Computed values

- reaction IrCp(CO)2* + O* → IrCp(CO)* + CO2* on Ir(111) precovered with 5.0 O per nm², slab cell with a surface area of 1.61 nm²: r2SCAN+rVV10//rev-vdW-DF2 (remark: the same calculation in rev-vdW-DF2 missed its lab check on clean surfaces' barriers; the clean surface's cell may differ in width; the clean surface's value is doubtful; it binds differently on the clean surface) ΔΔE_TS (covered − clean, each vs. gas phase) 1.89 eV
- NH2NH adsorbed on Ru(0001) precovered with 1.3 dmpd per nm², 1.59 nm² cell, dmpd: 2,4-dimethylpentadienyl: rev-vdW-DF2 q_Bader(ads) -0.31 e, change in work function due to adsorption -0.41 eV, highest-frequency harmonic mode of the adsorbate 3337 cm^-1
- pristine molybdenum (110) substrate, C atom (in C10H9Ni; bonded to H and 2 C, and to 3 Mo of the surface) of reacted NiCp2 (split into C10H9Ni (on Mo) and H (on Mo)), at a coverage of 0.89/nm²: r2SCAN on r2SCAN+rVV10 geometries (remark: other products may be lower) Bader charge on C in the ground state -0.39 e, Bader charge of C with the core hole (hole charge included) -1.22 e, screening electrons gained by the adsorbate with the core hole (Bader count, which overstates charge transfer) 0.83
- zinc-blende Si0.5Ge0.5, substitutional Ta on the Si site (TaSi), an ordered alloy, charge -1, spin 1, about Td symmetry, nucleus: Si with 4 Ge at 2.39 to 2.40 Å, 3.96 Å from the atom with the most spin, mean of 12 alike: PBEsol on HSE06 geometries site spin magnetisation (Voronoi-cell integration) 0.020 electrons
- baddeleyite-type hafnium dioxide, substitutional Ca on the Hf site adjacent to substitutional Ta on the Hf site (CaHf–TaHf), minimum-energy configuration at every charge state: HSE (remark: not checked against measurements) change in charged-state formation energy at E_F = VBM, q = -1, hydrostatic ΔV/V = -1.5% 81 meV, change in charged-state formation energy at E_F = VBM, q = -1, hydrostatic ΔV/V = +1.5% -75 meV, formation energy at -2% (001) biaxial strain relative to the unstrained crystal, charge state -1, Fermi level at the valence band maximum 232 meV, formation energy at +2% (001) biaxial strain relative to the unstrained crystal, charge state -1, Fermi level at the valence band maximum -226 meV, strain-induced shift in formation energy for charge state q = -1 with E_F at the valence band maximum, uniaxial stress along [100], ε = -1% 68 meV, strain-induced shift in formation energy for charge state q = -1 with E_F at the valence band maximum, uniaxial stress along [100], ε = +1% -72 meV
- zirconium disilicide in #63, suspended 0.59 nm diameter [001]-oriented nanowire, 6-atom Zr2Si4 repeat unit: RPBE on rescaled r2SCAN geometries (remark: not checked against measurements) formation energy per atom relative to the parent bulk crystal at 0 K 1.002 eV/atom, energy relative to bulk, normalised to the nominal surface area (T = 0 K) 1.40 J m-2
- a (001) superlattice of perovskite SrZrO3 and BaZrO3, 1 and 1 cation planes in turn, stress-free, space group P21/m, pseudocubic axes a ≤ b, single domain at 0 K and fixed strain: r2SCAN+rVV10 with PBEsol's Born charges and ε∞ (remark: not checked against measurements; its symmetry isn't settled) mean static dielectric constant ε_0 40.1, static k value (out of plane) 41.8, zero-frequency relative permittivity along a 39.2, static dielectric tensor component ε_bb 39.4, ε_c(0) 41.7
- pristine rhodium (111) substrate, C atom (bonded to H and 2 C, and to Rh of the surface; one of 4 alike) of intact adsorbed CpH, at a coverage of 1.01/nm²: r2SCAN ΔSCF on r2SCAN+rVV10 geometries (remark: not checked against measurements) core-level C 1s binding-energy shift (relative to C bonded to H and 2 C in gaseous CpH, a mean over 4 such atoms, after adding the adsorbate-free surface's work function) -1.33 eV, initial-state part of the C 1s shift (relative to C bonded to H and 2 C in gaseous CpH, a mean over 4 such atoms, after adding the adsorbate-free surface's work function) 1.75 eV, final-state (screening) part of the C 1s shift (relative to C bonded to H and 2 C in gaseous CpH, a mean over 4 such atoms, after adding the adsorbate-free surface's work function) -3.08 eV
- amorphous In-Ga-Zn oxide (In:Ga:Zn = 1:3:6), O atom (bonded to 2 Ga and 1 Zn; 1.85 Å from the defect) at an O vacancy (charge +2; the missing O was bonded to 2 Ga and 1 Zn; nearest metals Ga at 1.6 Å, Ga at 2.0 Å, Zn at 2.4 Å, Ga at 3.3 Å and Zn at 3.3 Å): r²SCAN (remark: such values missed their lab check; a learned potential made the glass; includes a lasting rearrangement of the glass) C_Q(¹⁷O) -4.58 MHz, EFG asymmetry parameter η 0.61
- tetragonal SrTiO3 in I4/mcm, Os on Ti's site, charge +2, spin 1, about C1 symmetry, nucleus: O with 1 Os at 1.96 Å, 1 Ti at 1.98 Å and 2 Sr at 2.74 to 2.75 Å, 1.96 Å from the atom with the most spin: HSE (remark: some of the distortion may be the host's own) principal component of A(¹⁷O) with the smallest absolute value -6.42 MHz, ¹⁷O principal hyperfine coupling constant (middle by magnitude) -6.62 MHz, principal component of A(¹⁷O) with the largest absolute value 7.31 MHz, core-polarization contribution to the ¹⁷O isotropic hyperfine coupling constant 6.44 MHz
- La on Ti's site in amorphous TiSi, mean over sites: PBEsol on r2SCAN geometries (remark: not checked against measurements; a learned potential made the glass) E_sub (vs. bulk La and bulk Ti) 1.48 eV
- cuprite dicopper oxide, substitutional N on the O site adjacent to an O-site vacancy (NO–VO), charge -1, Cs but nearly C3v symmetry, local vibrational mode: the 2nd highest of 3: r²SCAN (remark: the structure may be metastable in r2SCAN) fraction of the mode's kinetic energy localized on the defect's N atom 0.79, fraction of the mode's kinetic energy on a Cu atom 1.80 Å from the defect's N atom (larger fraction of 2 such atoms) 0.10, fraction of the mode's kinetic energy on a Cu atom 1.80 Å from the defect's N atom (smaller fraction of 2 such atoms) 0.04, kinetic energy distribution (KED) fraction for one copper atom 1.81 Å from the defect's nitrogen 0.03, vibration angle of the defect's N atom from a ⟨100⟩ direction 24 degrees
- am-Ta2O5 with a surface OH concentration of 4.7 per nm², Ta atom (in C8H19N2Ta; bonded to 2 N, and to 2 O of the surface) of the adsorbed product of the step O-H* + O-Ta(NtBu)(NEt2)2* → (O)2Ta(NtBu)(NEt2)* + HNEt2 (earlier: Ta(NtBu)(NEt2)3 binds at O-H and loses NEt2 as HNEt2), at a coverage of 0.79/nm²: r2SCAN on r2SCAN+rVV10 geometries (remark: one small patch, and a learned potential made the glass; the surface is metastable, as it has a lower form; the product may have lower forms) Bader charge on Ta in the ground state 2.50 e, Bader charge of Ta with the core hole (hole charge included) 2.34 e, screening electrons gained by the adsorbate with the core hole (Bader count, which overstates charge transfer) 0.39
- rearranged form of α-cristobalite SiO2(101) with NH2, after adsorbing 3.7 HF per nm², removal of one surface atom as H2O(g), 1.63 nm² cell: r2SCAN+rVV10 (remark: not checked against measurements; an upper bound; the surface is metastable, as it has a lower form) ΔE_removal at the most favorable site found, with any ligands drawn from the surface 1.58 eV
- amorphous Ga-Zn mixed oxide with a molar Ga-to-Zn ratio of 2:1, O atom (bonded to 2 Ga and 1 Zn at 1.82 to 1.88 Å), undefected host, quenched structure no. 8: r2SCAN with semicore states (remark: such values missed their lab check; a learned potential made the glass) C_Q(¹⁷O) 5.72 MHz
- clean c-TaN(100) with a distorted structure, Si atom (in I2Si; bonded to 2 I, and to Ta of the surface) of reacted SiI4 (split into I2Si (on Ta) and 2 × I (on Ta)), at a coverage of 0.65/nm²: PBEsol ΔSCF on r2SCAN+rVV10 geometries (remark: its lab check passed, but had no case like this; the thin slab distorts; the surface is metastable, as it has a lower form; the slab is probably too thin, so it may be 0.4 eV off; other products may be lower) Si 2p3/2 core-level binding energy (CLBE, Fermi-level reference, aligned to one measured peak) 99.84 eV
- layered hexagonal (held flat) AlN with In on 8.33% of the cation sites and Lu on 8.33% of the cation sites, stress-free, one quasi-random Al40In4Lu4N48 cell: r2SCAN+rVV10 (remark: not checked against measurements) a-axis length 3.373 Å, unit-cell dimension along the c axis 4.305 Å
- amorphous In-Ga-Zn-O (In:Ga:Zn = 2:1:3), O atom (bonded to 2 In and 2 Zn at 1.92 to 2.28 Å), undefected host, quenched structure no. 5: r2SCAN with semicore states (remark: such values missed their lab check; a learned potential made the glass) C_Q(¹⁷O) 2.16 MHz
- Ge(100)-(2×1), with one H on each dimer atom, reaction Ge-H* + GaMe3 → Ge-GaMe2* + CH4 (ligand exchange on a hydrogen-ended surface), 1.28 nm² cell: ωB97M-V//r2SCAN+rVV10 (remark: not checked against measurements) adsorption energy before reaction (negative if bound) -0.56 eV, reaction energy from separated reactants to separated products -1.07 eV, energy change from separated reactants to products still adsorbed on the surface -1.24 eV, ΔE_des of the gaseous product 0.17 eV
- diffusion of the pair of substitutional Cl and a vacancy on Al sites along the coincidence interface of Al3Sc(111) with O-terminated α-quartz SiO2(0001), periodic interface cell with 3:4 surface cells, 30° between the lattices, SiO2 strain 1.7% × 1.7%: RPBE (remark: the same calculation in r2SCAN missed its lab check; an idealized interface; a lower structure may exist) point-defect segregation energy from bulk Al3Sc (negative if exothermic) -4.39 eV
- gas-phase conversion of CrO2Cl2 to CrO2(CH3O)Cl via protonolysis by CH3OH with release of HCl: PBE0-D3(BJ)//ωB97X-D3(BJ) (remark: the same calculation in ωB97M-V missed its lab check on activation energies) ΔH‡(298 K) relative to separated reactants on the singlet surface 52.4 kJ/mol
- amorphous As2Se3, one CO molecule, at one cell's lowest site, centred 2.67 Å from the nearest atom of the undisturbed glass, closest contact C to Se 3.16 Å: r2SCAN on r2SCAN+rVV10 geometries (remark: not checked against measurements; a learned potential made the glass) insertion energy (from the gas phase, negative when bound) 0.16 eV
- 4H-silicon carbide, substitutional O on the C site adjacent to substitutional Sc on the Si site (OC–ScSi), 4H polytype, charge +1, on the C site with 4 Si at 1.88 to 1.90 Å and the Si site with 4 C at 1.88 to 1.89 Å, atom: Sc with 4 C at 2.09 to 2.93 Å and 1 O at 2.12 Å, part of the defect: r²SCAN ground-state Bader charge of Sc 1.74 e
- gallium(III) arsenide in #216, P_As at the Ga core of the 90° Shockley partial dislocation, Burgers vector 1/6⟨112⟩, line along ⟨110⟩, glide plane (111), core structure: glide set, with the double-period reconstruction, one defect per 16.0 Å of line: HSE06 on r2SCAN geometries (remark: the same calculation in r2SCAN missed its lab check in Si) dislocation binding energy of the defect with charge 0, positive if attractive 0.10 eV